Compound	Case	Functional	Remark	Optical permittivity along a	Optical permittivity along b	Optical permittivity along c
Sr2TiO4:Pb (Ruddlesden-Popper structure, 4 Pb in place of Sr per 4 f.u.)	lowest arrangement found, stress-free, space group P21/m, the ideal Ruddlesden-Popper cell's axes a ≤ b	PBEsol	the same calculation in PBEsol on the r2SCAN+rVV10 structure missed its lab check	6.45	5.92	5.78
anatase TiO2	(001) film at 0% biaxial strain, space group I41/amd, the ideal anatase cell's axes a ≤ b	PBEsol on r²SCAN+rVV10 geometries	this method missed its lab check	6.88	6.88	6.29
anatase TiO2 with 1 Bi for Ti and 1 interstitial H in 8 formula units	lowest arrangement found, stress-free, space group P1, the ideal anatase cell's axes a ≤ b	LDA	the same calculation in PBEsol on the r2SCAN+rVV10 structure missed its lab check	6.78	6.34	6.31
coherent, periodic multilayer of rock-salt-type MgO and BeO with layers parallel to (001)	1/1 stacking of cation planes, fully relaxed cell, P21 symmetry, pseudocubic setting a ≤ b	PBEsol on r²SCAN+rVV10 geometries	this method missed its lab check; the rock-salt cell is probably only metastable	3.07	3.01	3.10
BaSnO3 perovskite	(111) epilayer with +2% biaxial strain, sp. gr. R-3c, pseudocubic a ≤ b ≤ c	PBEsol	the same calculation in PBEsol on the r2SCAN+rVV10 structure missed its lab check; functionals give different space groups; the gap is narrow, which makes responses unsure	5.28	5.28	5.34
Ba-alloyed SrTiO3 perovskite with 3 Ba on the Sr sublattice per 4 formula units	lowest arrangement found, (110) film at -2% biaxial strain, space group Pmm2, pseudocubic axes a ≤ b	PBEsol on r²SCAN+rVV10 geometries	this method missed its lab check; for one orientation of the dopants	6.04	6.04	6.40
rutile TiO2 supercell (8 formula units) containing 1 oxygen vacancy and 2 Sc substituting for Ti	lowest-energy configuration found, (001) film under -2% biaxial strain, space group Imm2, ideal rutile axes with a ≤ b	PBEsol	the same calculation in PBEsol on the r2SCAN+rVV10 structure missed its lab check	5.83	5.83	6.44
perovskite SrTiO3:La,Al (1 La_Sr + 1 Al_Ti per 4 f.u.)	most stable of the configurations considered, (001) layer under +2% equibiaxial strain, sp. gr. P1, a ≤ b (pseudocubic)	LDA	the same calculation in PBEsol on the r2SCAN+rVV10 structure missed its lab check; for one orientation of the dopants; its symmetry isn't settled	5.73	5.65	5.71